Cu2GeTe4Zn [I-4, #82], under biaxial strain of +1% in the (110) plane by DFT-LDA => lowest optical phonon at the zone centre (negative if imaginary) 56.79 cm⁻¹
Ga2LaSc [Fm-3m, #225] by GGA-PBEsol => volume 22 Å³/atom